Computed values

The band of the Hf-N stretch of NH bonded to Hf and N (mixed with the motion of the slab's own bonds; one mode per cell) at the reacting site after the step O-HfCl3* + Me2NNH2 → O-HfCl2(NHNMe2)* + HCl (earlier: HfCl4 binds at O-H and loses Cl as HCl) on (101)-oriented alpha-cristobalite SiO2 with 4.9 Q3 Si-OH surface sites per nm² (slab model with a cell area of 1.6 nm²) was studied in rev-vdW-DF2 (remark: not checked against measurements; the product may have lower forms; less sure, as it couples to atoms that were held), where its infrared intensity (per cell, field normal to the surface) equals 0.9 km/mol.